{"compound": "BeCo2O4", "space_group": "#186", "method": "r²SCAN+U+rVV10", "magnetic moment [μB/atom]": 0.00}
{"compound": "Sc2Ti5Ge2N10", "space_group": "#10", "method": "r²SCAN+rVV10", "magnetic moment [μB/atom]": 0.00}
{"compound": "CaY2S3", "space_group": "#194", "method": "r²SCAN", "magnetic moment [μB/atom]": 0.00}
{"compound": "ThMn3NiP12", "space_group": "#148", "method": "r²SCAN", "remark": "the magnetic order is undecided", "magnetic moment [μB/atom]": 0.06}
{"compound": "Ag2Nb3S5F", "space_group": "#185", "method": "r²SCAN+rVV10", "magnetic moment [μB/atom]": 0.00}
{"compound": "BiMoN3", "space_group": "#161", "method": "r²SCAN", "magnetic moment [μB/atom]": 0.00}
{"compound": "AgHgGaTe3", "space_group": "#8", "method": "r²SCAN", "magnetic moment [μB/atom]": 0.00}
{"compound": "Sn7GeSe16", "space_group": "R-3m", "method": "r²SCAN", "magnetic moment [μB/atom]": 0.00}
{"compound": "MnS", "space_group": "#194", "method": "r²SCAN", "magnetic moment [μB/atom]": 0.00}
{"compound": "Pb2TeSe", "space_group": "R-3m", "method": "r²SCAN+rVV10", "magnetic moment [μB/atom]": 0.00}
{"compound": "RbInP", "space_group": "#12", "method": "r²SCAN+rVV10", "magnetic moment [μB/atom]": 0.00}
{"compound": "Cs4FeSbO6", "space_group": "#38", "method": "r²SCAN+U", "magnetic moment [μB/atom]": 0.00}
{"compound": "CuBe2BS4", "space_group": "#82", "method": "r²SCAN", "magnetic moment [μB/atom]": 0.00}
{"compound": "Pb2Sb2O7", "space_group": "#46", "method": "PBEsol", "magnetic moment [μB/atom]": 0.00}
{"compound": "Hf2ZrB4", "space_group": "#71", "method": "r²SCAN", "magnetic moment [μB/atom]": 0.00}
{"compound": "YRu3B2", "space_group": "#191", "method": "r²SCAN", "magnetic moment [μB/atom]": 0.00}